Computed values

LaAgMgIn4 (P4/mmm) was studied in LDA, where its formation energy from the elements equals -0.33 eV atom⁻¹.
Within SG4, Cu₃PSe₄ (P4̄3m) is found to have a formation energy from the elements of -0.09 eV atom⁻¹.
Within PET-OMat-S+D3(BJ) (machine-learned potential), Cd3ZnSTe3 (P3m1) is found to have a formation energy from the elements of -0.41 eV atom⁻¹.
Within r2SCAN, InAu₅P (P4/mmm) is found to have a formation energy from the elements of 0.05 eV atom⁻¹.
Within PBEsol, Ti₄C₃ (R3m) is found to have a formation energy from the elements of -0.82 eV atom⁻¹.
Within r2SCAN, Sn₂Ca₆O (Fm3̄m) is found to have a formation energy from the elements of -1.23 eV atom⁻¹.
CuBa₂Si (R3m) was studied in PET-OMAD-S (machine-learned potential), where its formation energy from the elements equals -0.29 eV atom⁻¹.
ilmenite-type PbCaO₃ was studied in r2SCAN, where its formation energy from the elements equals -1.97 eV atom⁻¹.
AlPOTeSe₂ (P1) was studied in r²SCAN+D3(BJ) (remark: doubtful: it includes the strain energy of another functional's geometry), where its formation energy from the elements equals -0.84 eV atom⁻¹.
Y3RuZn2 (P4/mmm) was studied in rev-vdW-DF2, where its formation energy from the elements equals -0.41 eV atom⁻¹.
Within PET-MAD-S 1.6 (machine-learned potential), GaIn₂Ca₃ (Cmmm) is found to have a formation energy from the elements of -0.53 eV atom⁻¹.
Bi₂Au₃K₂Cs (R3̄m) was studied in HSE06, where its formation energy from the elements equals -0.43 eV atom⁻¹.
Within SevenNet-l3i5 (machine-learned potential), Pb₃FeSeTe₃ (R3m) (remark: not the ground state) is found to have a formation energy from the elements of -0.22 eV atom⁻¹.
Within PET-OMat-S (machine-learned potential), Ga₅P₂As₃ (I4̄m2) is found to have a formation energy from the elements of -0.36 eV atom⁻¹.
Within LDA, Ni₂LaBaAs₂ (P3̄m1) (remark: doubtful: it includes the strain energy of another functional's geometry) is found to have a formation energy from the elements of -0.91 eV atom⁻¹.
B₂Al₂PAs₃ (Cm) was studied in HSE06, where its formation energy from the elements equals -0.17 eV atom⁻¹.
Ti₃HfCN₂ (Imm2) was studied in HSE06 (remark: doubtful: it includes the strain energy of another functional's geometry), where its formation energy from the elements equals -1.34 eV atom⁻¹.
Within SevenNet-0 (machine-learned potential), V₂TaTiGe₂ (P4mm) is found to have a formation energy from the elements of -0.51 eV atom⁻¹.
Ag₂KPS₄ (I4̄2m) was studied in PBEsol+D3(BJ), where its formation energy from the elements equals -0.57 eV atom⁻¹.
Within PBEsol, Ga₃InN₃Sb (Pm) is found to have a formation energy from the elements of 0.00 eV atom⁻¹.
Within PBEsol, Pb2HgSnTe4 (P4mm) is found to have a formation energy from the elements of -0.25 eV atom⁻¹.
Within PBEsol, AgZrZn2 (P4/mmm) is found to have a formation energy from the elements of -0.19 eV atom⁻¹.
YPt2Zn (I4/mmm) was studied in HSE06 (remark: doubtful: it includes the strain energy of another functional's geometry), where its formation energy from the elements equals -1.01 eV atom⁻¹.
Within HSE06, CuAgAsO₄ (I4̄) (remark: doubtful: it relaxed to a cell whose proportions differ from the given one's by over 8%) is found to have a formation energy from the elements of -0.89 eV atom⁻¹.